Simulation summary

Cs2KSnOF5 in I4mm, tetragonal | MS2 (remark: doubtful: it includes the strain energy of another functional's geometry) | E_form: -2.53 eV per atom
AgCuIn2S4 in P1, triclinic | GGA-PBEsol | E_form: -0.44 eV per atom
alpha-tungsten monoboride | AM05 (remark: doubtful: it includes the strain energy of another functional's geometry) | E_form: -0.45 eV per atom [lab value: formation enthalpy -63 kJ/mol (α, tetragonal Bg α-MoB-type, 298 K)]
Ru7PtNi2 in P3m1, trigonal | optB86b-vdW (remark: doubtful: it includes the strain energy of another functional's geometry) | E_form: 0.07 eV per atom
K2ScH5 in P4/mmm | LDA | E_form: -0.32 eV per atom
Ru3Cu7 in Cm, monoclinic | r²SCAN (remark: doubtful: it includes the strain energy of another functional's geometry) | E_form: 0.19 eV per atom
Sr2Ni3 in P-3m1, trigonal | HSE06 | E_form: 0.00 eV per atom
C10H8Br2Cl2Sb2Pt in P-1, triclinic | r2SCAN+D3(BJ) | E_form: 0.01 eV per atom